{"formula": "amorphous Al2O3 between TaN(001) electrodes", "case": "Al atom (bonded to 6 O at 1.83 to 2.06 Å; 5.4 Å into the amorphous Al2O3 from the electrode's outer plane) in a stack", "xc": "LAK ΔSCF on r²SCAN geometries", "remark": "atoms' shifts narrowly missed their lab check; one small model of the interface; the stack has a lower, rebuilt form; the oxide's binding energies are probably too high", "Fermi-level-referenced Al 2p binding energy (calibrated with one measured line) [eV]": 76.84}
{"formula": "HfO2/SiO2 dielectric stack on the (001) surface of Si0.75Ge0.25 constrained in plane to the Si lattice constant", "case": "added Al atom (bonded to 1 O at 1.69 Å and 2 Ge at 2.36 to 2.38 Å; 0.7 Å into the Si0.75Ge0.25 from the Si0.75Ge0.25/SiO2 interface at the channel's lower face) at a Si dangling bond (backed by two Ge and one O) with Al in place of the Si (charge 0; 0.7 Å into the Si0.75Ge0.25 from the Si0.75Ge0.25/SiO2 interface at the channel's lower face) in a stack", "xc": "PBEsol ΔSCF on HSE06 geometries", "remark": "atoms' shifts narrowly missed their lab check; one small model of the interface; the alloy is an ordered stand-in", "Al 2p BE referenced to the Si0.75Ge0.25 VBM (calibrated to a single experimental peak) [eV]": 73.75}
{"formula": "monoclinic HfO2(010) between TiN(001) electrodes", "case": "added Al atom (bonded to 5 O at 1.77 to 2.02 Å; 3.3 Å into the monoclinic HfO2(010) from the electrode's outer plane) at Al on Hf's site (3.3 Å into the monoclinic HfO2(010) from the electrode's outer plane) in a stack", "xc": "LAK ΔSCF on r²SCAN geometries", "remark": "atoms' shifts narrowly missed their lab check; one small model of the interface; the stack has a lower, rebuilt form; the oxide's binding energies are probably too high", "Fermi-level-referenced Al 2p binding energy (calibrated with one measured line) [eV]": 75.37}